DFT results

Ni₃P (trinickel phosphide) in No. 182 by PBEsol -> ρ_calc 7.224 g/cm3, ⟨d_NN⟩ 2.136 Å, lattice constant a 5.207 Å, unit cell dimension c 4.054 Å, average P-site bond length (6 nearest neighbors) 2.136 Å; vs measured: Ni3P (I-4): density = 7.833 g/cm³ (x-ray)